Relaxed structures from a DFT study of the reaction SiHCl3* → SiHCl2* + Cl* on Si-terminated NiSi2(111) precovered with 7.8 CO per nm²

They can include metastable forms and reference structures, such as a clean host or a free molecule. Learned potentials proposed many of the starting structures, and made any amorphous part.

A slab (C9Ni36O9Si72), relaxed in rev-vdW-DF2 with the first 54 atoms held:
126
Lattice="11.5344 0 0 -5.7672 9.9891 0 0 0 30" pbc="T T F"
Si 0 2.22 6
Si 3.845 2.22 6
Si 7.69 2.22 6
Si -1.922 5.55 6
Si 1.922 5.55 6
Si 5.767 5.55 6
Si -3.845 8.879 6
Si 0 8.879 6
Si 3.845 8.879 6
Ni 1.922 1.11 6.785
Ni 5.767 1.11 6.785
Ni 9.612 1.11 6.785
Ni 0 4.44 6.785
Ni 3.845 4.44 6.785
Ni 7.69 4.44 6.785
Ni -1.922 7.769 6.785
Ni 1.922 7.769 6.785
Ni 5.767 7.769 6.785
Si 0 0 7.57
Si 3.845 0 7.57
Si 7.69 0 7.57
Si -1.922 3.33 7.57
Si 1.922 3.33 7.57
Si 5.767 3.33 7.57
Si -3.845 6.659 7.57
Si 0 6.659 7.57
Si 3.845 6.659 7.57
Si 1.922 1.11 9.139
Si 5.767 1.11 9.139
Si 9.612 1.11 9.139
Si 0 4.44 9.139
Si 3.845 4.44 9.139
Si 7.69 4.44 9.139
Si -1.922 7.769 9.139
Si 1.922 7.769 9.139
Si 5.767 7.769 9.139
Ni 0 0 9.924
Ni 3.845 0 9.924
Ni 7.69 0 9.924
Ni -1.922 3.33 9.924
Ni 1.922 3.33 9.924
Ni 5.767 3.33 9.924
Ni -3.845 6.659 9.924
Ni 0 6.659 9.924
Ni 3.845 6.659 9.924
Si 0 2.22 10.709
Si 3.845 2.22 10.709
Si 7.69 2.22 10.709
Si -1.922 5.55 10.709
Si 1.922 5.55 10.709
Si 5.767 5.55 10.709
Si -3.845 8.879 10.709
Si 0 8.879 10.709
Si 3.845 8.879 10.709
Si 7.723 0.016 12.28
Si -1.908 3.337 12.277
Si 1.932 3.301 12.277
Si 5.759 3.317 12.279
Si 0.044 6.643 12.278
Si 3.88 6.643 12.289
Si -3.82 6.663 12.291
Si -5.758 9.973 12.289
Si -1.881 9.951 12.28
Ni 0.002 2.206 13.048
Ni 1.96 5.524 13.044
Ni -1.892 5.556 13.046
Ni 3.835 2.165 13.063
Ni 7.69 2.259 13.062
Ni 5.807 5.53 13.086
Ni -3.82 8.89 13.085
Ni 0.073 8.857 13.066
Ni 3.844 8.862 13.087
Si 5.79 1.097 13.823
Si 9.607 1.117 13.822
Si 0.024 4.429 13.82
Si 3.868 4.399 13.814
Si -1.877 7.77 13.816
Si 1.896 1.107 13.903
Si 7.743 4.467 13.902
Si 1.963 7.711 13.906
Si 5.787 7.764 13.851
Si 3.804 2.081 15.415
Si -0.008 2.206 15.438
Si 7.65 2.329 15.413
Si 1.979 5.503 15.433
Si 5.787 5.479 15.447
Si -1.877 5.568 15.437
Si -3.76 8.886 15.444
Si 0.171 8.855 15.421
Si 3.827 8.912 15.444
Ni 9.559 1.16 16.127
Ni 3.872 4.32 16.116
Ni 0.034 4.429 16.124
Ni -1.804 7.797 16.118
Ni 5.801 1.086 16.156
Ni 5.794 7.76 16.154
Ni 1.854 1.073 16.387
Ni 7.749 4.526 16.391
Ni 2.029 7.676 16.39
Si 5.692 3.222 16.949
Si -1.86 3.33 16.917
Si 1.93 3.336 16.91
Si 3.958 6.541 16.889
Si 0.027 6.614 16.912
Si -3.768 6.766 16.885
Si 5.67 9.959 16.895
Si 7.704 0.124 16.963
Si -1.761 9.919 16.959
C 2.651 0.575 18.146
C 6.917 4.072 18.146
C 2.067 8.62 18.15
C 10.974 0.162 18.672
C -1.574 3.36 18.729
C 1.783 3.6 18.721
C 4.045 6.054 18.666
C -0.158 6.438 18.728
C -3.453 7.081 18.675
O 2.353 0.621 19.295
O 7.097 4.306 19.297
O 2.19 8.34 19.298
O 10.726 0.258 19.796
O 4.085 5.8 19.792
O -3.284 7.251 19.804
O -1.418 3.391 19.875
O 1.689 3.749 19.864
O -0.251 6.325 19.876
